First-principles data

An In atom (bonded to 5 O; 3.79 Å from the defect) at an O vacancy holding one H (charge +1; as H on metal; the missing O was bonded to 1 In, 1 Ga and 1 Zn; nearest metals In at 1.9 Å, Ga at 2.3 Å, Zn at 2.4 Å, In at 2.8 Å and In at 3.4 Å) in non-crystalline InGaZnO₄ was studied in HSE06 on r²SCAN geometries (remark: such values missed their lab check, which had only other elements; a learned potential made the glass), where its C_Q(¹¹⁵In) equals -157 MHz.